{"formula": "BaCr₂S₅Sn", "sg": "C2/m", "xc": "r²SCAN", "total magnetic moment per atom [μ_B/atom]": 0.0}
{"formula": "rock-salt ThN", "sg": "Fm-3m", "case": "(110) surface", "xc": "LDA", "surface energy per unit area [J m-2]": 1.9}
{"formula": "Mn₃SiTiZr", "sg": "P6₃mc", "case": "(112̄2) facet", "xc": "r²SCAN", "surface energy per unit area [J m-2]": 2.0}
{"formula": "CoMn", "sg": "P4/nmm", "xc": "r²SCAN", "spin-spiral energy gain over the lowest collinear state [meV per magnetic atom]": 0.0, "turn angle per unit length of the magnetic spiral [° per nm]": 0, "deviation from collinearity of the nearest mutually rotated spins in the spin spiral [°]": 0.00, "fraction of the spin-twist energy cost canceled by competing exchange interactions [%]": 15}
{"formula": "B₄F₁₆KRb₃", "sg": "P2₁/m", "xc": "r²SCAN", "total magnetic moment per atom [μ_B/atom]": 0.0}
{"formula": "Cu₂O₅V", "sg": "Pnnm", "xc": "HSE06", "remark": "the magnetic order is undecided", "maximum local moment m_max [μB]": 0.76, "μ_0M_s [T]": 0.00}
{"formula": "Cu₅FeO₁₃Sc₆", "sg": "P3m1", "xc": "r2SCAN+U", "shear elastic modulus [GPa]": 46, "tensile modulus [GPa]": 126}
{"formula": "Ti5NiSb3", "sg": "P63/mcm", "xc": "r²SCAN", "bulk modulus [GPa]": 129}
{"formula": "Bi₃FeO₆", "sg": "Cmc2₁", "xc": "r2SCAN+U", "ΔH_f [eV per atom]": -1.4}
{"formula": "Mn₃Si", "sg": "Pm3̄n", "case": "(111) facet", "xc": "r²SCAN", "work function Φ [eV]": 4.1}
{"formula": "BS₃SbSe", "sg": "P2₁/c", "xc": "r2SCAN+rVV10", "volumetric mass density [g/cm3]": 3.57, "formation energy ΔE_cp relative to the most competing phases [meV per atom]": 38, "cohesive energy (E_coh) [eV per atom]": 3.82}
{"formula": "CoHf₂O₅", "sg": "Cmc2₁", "xc": "r2SCAN+U", "atomic volume [Å3/atom]": 11}
{"formula": "MnTi₂W₁₃", "sg": "R3̄m", "xc": "r²SCAN", "shear elastic modulus [GPa]": 125, "tensile modulus [GPa]": 322}
{"formula": "HgZn2In4Se9", "sg": "C2", "xc": "HSE06", "theoretical min. direct gap [eV]": 1.69}
{"formula": "MgSn₂Y₃", "sg": "P4̄m2", "xc": "r²SCAN", "maximum local moment m_max [μB]": 0.32, "μ_0M_s [T]": 0.16, "magnitude of the spin polarization at the Fermi level [%]": 18, "energy change from FM to the most stable non-FM ordering [meV per magnetic atom]": 7}
{"formula": "Mo₄O₁₁", "sg": "Pc", "xc": "r2SCAN+U", "remark": "the magnetic order is undecided", "total magnetic moment per atom [μ_B/atom]": 0.1}
{"formula": "O₂Pd", "sg": "P3̄m1", "xc": "r²SCAN", "total magnetic moment per atom [μ_B/atom]": 0.0}
{"formula": "Ni₂Pt₃", "sg": "P4/m", "xc": "r²SCAN", "volumetric mass density [g/cm3]": 17.12, "formation energy ΔE_cp relative to the most competing phases [meV per atom]": 30, "cohesive energy (E_coh) [eV per atom]": 5.37, "electronic density of states at the Fermi level N(E_F) [per eV per atom]": 1.15}
{"formula": "ScFe2Si2", "sg": "Pbcm", "xc": "r²SCAN", "ΔH_f [eV per atom]": -0.6}
{"formula": "AgCaF₅Sr", "sg": "Cmcm", "xc": "r²SCAN", "volumetric mass density [g/cm3]": 4.68, "cohesive energy (E_coh) [eV per atom]": 4.82}
{"formula": "FeSb3O6", "sg": "P-1", "xc": "r2SCAN+U+rVV10", "maximum local moment m_max [μB]": 3.82, "μ_0M_s [T]": 0.00, "energy change from FM to the most stable non-FM ordering [meV per magnetic atom]": -19}
{"formula": "CoGa2VTe6", "sg": "P3m1", "xc": "HSE06+D3", "atomic volume [Å3/atom]": 27}
{"formula": "Cr₂Sn", "sg": "Fmmm", "xc": "r²SCAN", "maximum local moment m_max [μB]": 3.66, "μ_0M_s [T]": 0.00, "magnitude of the spin polarization at the Fermi level [%]": 0.00, "energy change from FM to the most stable non-FM ordering [meV per magnetic atom]": -463.3}
{"formula": "Al₃CdSb₅", "sg": "P3m1", "xc": "r2SCAN+rVV10", "total magnetic moment per atom [μ_B/atom]": 0.0}